Computed values

According to DFT-HSE06, Ag4 Au2 Mn2 Pd3 (C2/m) (opposite spins on successive (001) layers) has a total magnetic moment per atom of 0.00 Bohr magnetons per atom.

At the DFT-PBEsol level, Mn1 O3 Zr1 (R3c) ((0001) plane strained biaxially by -0.75%) shows a total magnetic moment per atom of 0.00 Bohr magnetons per atom.

According to DFT-r2SCAN, Cs2 F6 Ir1 (Fm-3m) has a total magnetic moment per atom of 0.11 Bohr magnetons per atom.

At the HSE12s level, Ti2ReSe2Te4 (P3m1) shows a total magnetic moment per atom of 0.09 Bohr magnetons per atom.

At the DFT (LDA) level, FePtF6 (P-31c) (spins ferromagnetic) shows a total magnetic moment per atom of 0.50 Bohr magnetons per atom.

At the DFT (LDA) level, Mn1 Ni4 Pd2 Pt1 (P4/mmm) shows a total magnetic moment per atom of 0.72 Bohr magnetons per atom.

According to DFT-r2SCAN, Cr1 F6 Na2 (P-3) has a total magnetic moment per atom of 0.22 Bohr magnetons per atom.

In experiments on Fe1 Pt3 (disordered, Fm-3m), the saturation moment per atom is 1 μB (disordered by plastic deformation, 24.9 at.% Fe). At the DFT-r2SCAN level, Fe1 Pt3 (I4/mmm) shows a total magnetic moment per atom of 1.07 Bohr magnetons per atom.